Calculated properties

compound & system & method & remark & isotropic ¹⁹⁵Pt hyperfine coupling a [MHz] \\
\hline
Si & In on a lattice site adjacent to Pt on a lattice site (InSi–PtSi), charge 0, spin 1/2, about Cs symmetry, nucleus: Pt with 3 Si at 2.32 to 2.34 Å and 1 In at 2.63 Å, part of the defect, 2.34 Å from the atom with the most spin & r2SCAN on HSE06 geometries & transition-metal guests' couplings missed their lab check; much of the isotropic part may be the PAW potential's error; the orbital term is left out, and may be large; in a test radical the isotropic part was over 25% off the all-electron value & -364 \\